First-principles data

Calculations on the reaction B-O + HCl → B-Cl + H-O of one molecule with one B-O bond in B- and P-doped silica glass with B:P:Si = 3:2:14 (simulated as Si₂₈B₆P₄O₇₅) (at one 1.37 Å bond picked for a low transition state, with the attacked B bonded to 3 O, and the leaving O to 1 B and 1 Si at an angle of 127° to the bond, in the product) with r²SCAN+rVV10 (remark: the glass is a bond-switching model; the attacked bond doesn't fully break) yield a B–O distance (attacked atom to leaving atom) of 1.69 Å, a B–Cl distance (attacked atom to the molecule's Cl) of 1.85 Å, a distance d(Cl–H) between the molecule's Cl and the H being transferred of 3.08 Å and a distance between the leaving-group oxygen and the transferring hydrogen of 0.99 Å.

Calculations on the reaction B-O + H2O → B-OH + H-O of one molecule with one B-O bond in borosilicate glass with a 4:15 molar ratio of boron to silicon (model composition Si₃₀B₈O₇₂) (precursor complex for attack on B bonded to 3 O at one representative 1.36 Å bond, leaving O bonded to 1 B and 1 Si, 125° bond angle at that O) with r²SCAN+rVV10 (remark: the glass is a bond-switching model) yield a B–O distance (attacked atom to leaving atom) of 1.40 Å, a B–O distance (attacked atom to the molecule's O) of 1.76 Å, a distance d(O–H) between the molecule's O and the H being transferred of 0.98 Å and a distance between the leaving-group oxygen and the transferring hydrogen of 2.52 Å.